trigonal In1 Li1 Sb1 (P-3m1) by PBEsol+SOC -> calculated band gap Eg 0.00 eV